Calculated properties

## ZnO(10$\bar{1}$0) (wurtzite, clean surface), Cl atom (bonded to 2 Zn of the surface) of the adsorbed product of the step MoO2Cl2 → MoO2Cl* + Cl*, coverage 0.75 per nm²
r2SCAN+rVV10 results
remark: the product may have lower forms
shortest bond length Cl-Zn (to the surface): 2.33 Å
longest bond length Cl-Zn (to the surface): 2.35 Å
height above the adsorbate-free surface's top heavy atom: 1.7 Å